Calculated properties

With LDA, we obtain for ordered LaMg1.5Cd2.5 [Amm2] a density of states within about 0.2 eV of the Fermi level of 0.709 states/eV per atom. With GGA-PBE, we obtain for B2 MgLi [Pm-3m] a density of states within about 0.2 eV of the Fermi level of 0.414 states/eV per atom, a mean Fermi velocity of 8.962 10⁵ m/s, a shear modulus (Hill average) of 16.98 GPa, a Young's modulus (Hill average) of 41.86 GPa, an elastic constant C11 of 36.36 GPa and an elastic constant C12 of 20.93 GPa. With LAK, we obtain for NbMo [Cmm2] a density of states within about 0.2 eV of the Fermi level of 0.717 states/eV per atom. Calculations on ordered Si0.5Ge0.5 [P63/mmc] with LDA yield a density of states within about 0.2 eV of the Fermi level of 0.364 states/eV per atom, a shear modulus (Hill average) of 30.48 GPa, a Young's modulus (Hill average) of 81.74 GPa and an energy relative to the R-3m structure of 274.6 meV/atom. With GGA-PBEsol, we obtain for ordered Sn0.5Ge0.5 [Pmna] a density of states within about 0.2 eV of the Fermi level of 0.106 states/eV per atom. Calculations on MnFeNi6 [P4/mmm] with GGA-PBEsol yield a density of states within about 0.2 eV of the Fermi level of 0.733 states/eV per atom, a spin polarisation near the Fermi level of -39.82 % and a largest spin moment on one atom of 3.261 μB. Calculations on HfTi4N5 [I4/m] (+1% uniaxial strain along [001]) with GGA-PBE yield a density of states within about 0.2 eV of the Fermi level of 0.433 states/eV per atom, an energy relative to the unstrained cell of 1.492 meV/atom and a uniaxial stress, positive in tension of 5.046 GPa. With GGA-PBE, we obtain for MoReS6 [P4/m] (under 4 GPa) a density of states within about 0.2 eV of the Fermi level of 0.346 states/eV per atom. Calculations on VAsCl [P3m1] (+2% (0001) biaxial strain) with PBE+D3(BJ) yield a density of states within about 0.2 eV of the Fermi level of 0.695 states/eV per atom, a spin polarisation near the Fermi level of 0.91 %, a largest spin moment on one atom of 0.446 μB, an energy relative to the unstrained cell of 6.379 meV/atom and a mean in-plane stress, positive in tension of 3.030 GPa. With LDA, we obtain for HfZr2VN4 [Pmm2] a density of states within about 0.2 eV of the Fermi level of 0.501 states/eV per atom, a spin polarisation near the Fermi level of 20.15 % and a largest spin moment on one atom of 0.766 μB. Calculations on ordered Hf0.5Zr0.5C [R-3m] (constrained to the HfTiC2 lattice) with optB88-vdW yield a density of states within about 0.2 eV of the Fermi level of 0.136 states/eV per atom. With TPSS, we obtain for AgAu2 [Immm] ((001)-plane biaxial strain: -4.5%, cell clamped out of plane) a density of states within about 0.2 eV of the Fermi level of 0.257 states/eV per atom and a mean Fermi velocity of 12.36 10⁵ m/s.